DFT results

hydroxyl-covered wurtzite-type ZnO(0001) bearing 5.6 bridge-bonded OH groups per square nanometer, surface Zn atom (bonded to 4 O; 1.2 Å below the adsorbate-free surface's top heavy atom) beside intact adsorbed pyridine, θ = 0.92 nm⁻² by r²SCAN+rVV10 (remark: the slab has an unscreened polarization field; a bond of the surface opens) → shortest Zn-O bond distance 1.99 Å, largest bond length d(Zn–O) 2.02 Å